First-principles data

We ran HSE on an Ir-for-Sn substitution in rutile tin dioxide (charge +1, spin 1, about D2h symmetry, nucleus: Ir with 6 O at 1.94 to 1.97 Å, part of the defect and with the most spin) (remark: transition-metal guests' couplings missed their lab check; much of the isotropic part may be the PAW potential's error; the PAW potential made test molecules' isotropic parts too large; the orbital term is left out, and may be large; the isotropic part lacks core polarization; in a test radical the isotropic part was over 25% off the all-electron value) and found that its Fermi contact hyperfine coupling of ¹⁹³Ir is -81.0 MHz. We ran DD-PBE0 on HSE06 geometries on an Ir-for-Al substitution in α-alumina (space group #167) (charge +3, spin 3/2, about C3 symmetry, nucleus: Ir with 6 O at 1.87 to 1.94 Å, part of the defect and with the most spin) (remark: transition-metal guests' couplings missed their lab check; much of the isotropic part may be the PAW potential's error; the PAW potential made test molecules' isotropic parts too large; the orbital term is left out, and may be large; the isotropic part lacks core polarization) and found that its Fermi contact hyperfine coupling of ¹⁹³Ir is -84.7 MHz.